First-principles data

When the reaction Ru(dmbd)(CO)3* → Ru(dmbd)(CO)2* + CO* on Ru(10-15) precovered with 5.9 NH per nm² (1.69 nm² cell, dmbd: 2,3-dimethylbutadiene) is calculated with RPBE//rev-vdW-DF2 (remark: the layer rearranges into a higher form than its reference, and a lower one may exist; an adsorbed state may be short-lived; the barrier may be far too high, as the path may not begin at the reactant's lowest pose; the search may have missed a lower arrangement of the layer; the barrier may be far too high, as the top wasn't joined to the reactant; no saddle, as the path falls straight to the products), the maximum energy along the proposed reaction path, relative to the adsorbed reactant is 0.14 eV.
When the reaction AlH3(N(CH3)3)* → AlH3* + N(CH3)3* on Al-terminated θ-CuAl2(001) precovered with 2.2 hfac per nm² (1.83 nm² cell, hfac: hexafluoroacetylacetonate) is calculated with optB88-vdW//rev-vdW-DF2 (remark: the same calculation in rev-vdW-DF2 missed its lab check on clean surfaces' barriers; the surface itself rearranges; the layer rearranges into a lower form than its reference; the layer has a lower arrangement that the search missed; counts from the reactant's rearranged layer; the search may have missed a lower arrangement of the layer; no saddle, and the path may rise further), the maximum energy along the proposed reaction path, relative to the adsorbed reactant is 1.00 eV.
When the reaction Si2Cl6* → 2 SiCl3* on Si-terminated CoSi2(111) precovered with 5.4 CH2CHCH2 per nm² (1.12 nm² cell) is calculated with RPBE//rev-vdW-DF2 (remark: the surface itself rearranges; no saddle, and the path may rise further; the reactant is unbound in this method, so this means little), the maximum energy along the proposed reaction path, relative to the adsorbed reactant is 2.54 eV.
We ran rev-vdW-DF2 on the reaction AlHF2* → AlHF* + F* on Pt(111) (remark: this method missed its lab check; no saddle was found on the path) and found that its maximum energy along the proposed reaction path, relative to the adsorbed reactant is 1.22 eV and its peak energy of the proposed reaction pathway with respect to the gaseous reactant is 0.31 eV.
When the decomposition of adsorbed MoO₂(HBr)(NH₂)Br to adsorbed MoO₂(NH₂)Br and HBr over the Mo/N-terminated (001) surface of β-Mo₂N is calculated with r2SCAN+rVV10//rev-vdW-DF2 (remark: the same calculation in rev-vdW-DF2 missed its lab check; the program warned about an electronic state; no saddle was found on the path), the maximum energy along the proposed reaction path, relative to the adsorbed reactant is 0.36 eV.
We ran r2SCAN+rVV10//rev-vdW-DF2 on the reaction BHI2* → BHI* + I* on Mo(110) (remark: the same calculation in rev-vdW-DF2 missed its lab check; no saddle, as the path falls straight to the products; further bonds break past the saddle; the top lies below the separated reactants or products) and found that its maximum energy along the proposed reaction path, relative to the adsorbed reactant is -0.07 eV and its peak energy of the proposed reaction pathway with respect to the gaseous reactant is -1.62 eV.
When the reaction Co(CO)₂* → Co(CO)* + CO* on Al/Co-terminated CoAl(110) precovered with 5.5 AlCl per nm² (slab cell with a surface area of 0.91 nm²) is calculated with RPBE//rev-vdW-DF2 (remark: the layer rearranges into a higher form than its reference, and a lower one may exist; no saddle, as the path falls straight to the products), the maximum energy along the proposed reaction path, relative to the adsorbed reactant is 0.23 eV.
We ran rev-vdW-DF2 on the decomposition of adsorbed Si₂H₆ to adsorbed SiH₃SiH₂ and adsorbed H on silicon-terminated TiSi(210) (indexed with b < c < a) (remark: this method missed its lab check; an adsorbate has partly split; the barrier may be far too high, as the path may not begin at the reactant's lowest pose; no saddle, as the path falls straight to the products) and found that its maximum energy along the proposed reaction path, relative to the adsorbed reactant is 0.32 eV.
We ran optB88-vdW//rev-vdW-DF2 on the reaction HCO* → CH* + O* on Si-terminated ZrSi2(021) (axes c < a < b) (remark: the same calculation in rev-vdW-DF2 missed its lab check; no saddle was found on the path) and found that its maximum energy along the proposed reaction path, relative to the adsorbed reactant is 0.55 eV.
When the reaction Al(CH3CH(CH2)CH3)I2* → Al(CH3CH(CH2)CH3)I* + I* on Al/Cu-terminated η2-CuAl(001) (axes b < c < a) is calculated with r2SCAN+rVV10//rev-vdW-DF2 (remark: the same calculation in rev-vdW-DF2 missed its lab check; no saddle was found on the path), the maximum energy along the proposed reaction path, relative to the adsorbed reactant is 0.49 eV and the peak energy of the proposed reaction pathway with respect to the gaseous reactant is -2.09 eV.
We ran RPBE//rev-vdW-DF2 on SiH₂(CH₃)₂(ads) → SiH(CH₃)₂(ads) + H(ads) on the Ni(111) surface (remark: it probably has a faster way to split; no saddle was found on the path; the reactant is unbound in this method, so this means little) and found that its maximum energy along the proposed reaction path, relative to the adsorbed reactant is 0.01 eV.
We ran r2SCAN+rVV10//rev-vdW-DF2 on the elementary step Al(CH₃)₂Cl* → Al(CH₃)Cl* + CH₃* over the Al termination of Al₃Ta(110) in the presence of preadsorbed tantalum (17.9 atoms/nm²) (slab cell with a surface area of 1.4 nm²) (remark: the same calculation in rev-vdW-DF2 missed its lab check on clean surfaces' barriers; a bond is so stretched that an adsorbate may be little more than its pieces; an adsorbed state may be short-lived; it may split as it lands; no saddle, as the path falls straight to the products; further bonds break past the saddle) and found that its maximum energy along the proposed reaction path, relative to the adsorbed reactant is 0.03 eV.